First-principles data

We ran PBE on the NiSi₂–silicon junction (A orientation, doping density 3 × 10²⁰ per cm³) and found that its electron barrier is 0.315 eV, its work of separation is 2.25 J/m², its Fermi level's depth in the slab's own bands is 0.00 eV and its log10 of the p-type contact resistivity is -8.89 Ω cm².

When the Ca–GaP(110) junction with 2 ML of ZnS inserted at the interface is calculated with LDA, the electron barrier is 1.25 eV, the log10 of the density of mid-gap states is 13.23 per eV and cm², the work of separation is 1.34 J/m² and the pinning slope S is 0.27.

When the Zr₃Si₅–Si junction (Ga fraction 1/3 in atomic layer 1, doping density N = 2.5 × 10²⁰ cm⁻³) is calculated with LDA, the electron barrier is -0.00377 eV, the work of separation is 2.82 J/m², the Fermi level's depth in the slab's own bands is 0.0038 eV and the log10 of the p-type contact resistivity is -8.43 Ω cm².

We ran PBE on the type-B CoSi₂/Si interface with 1/3 ML P in plane 2 and a doping concentration of 2.05 × 10²⁰ cm⁻³ and found that its electron barrier is 0.0893 eV, its work of separation is 2.61 J/m², its Fermi level's depth in the slab's own bands is 0.00 eV and its log10 of the n-type contact resistivity is -9.18 Ω cm².